Simulation summary

Task: estimate the DFT-PBE result for cubic Mo4GaTe8 [F-43m] (+1% isotropic strain within the (001) plane).
Answer: largest local magnetic moment (spin contribution) 0.193 μB, strain energy 1.619 meV per atom and average in-plane normal stress (+ tensile, − compressive) 1.109 GPa

Q: What does PBE+U give for AgAuCrO4 [Pnma]?
A: The largest local magnetic moment (spin contribution) is 0.000 μB.

Task: estimate the TPSS result for tetragonal Cs3CoBr5 [I4/mcm].
Answer: largest local magnetic moment (spin contribution) 2.427 μB

Task: estimate the DFT-PBE result for TaWCo4 [P-3m1].
Answer: largest local magnetic moment (spin contribution) 0.000 μB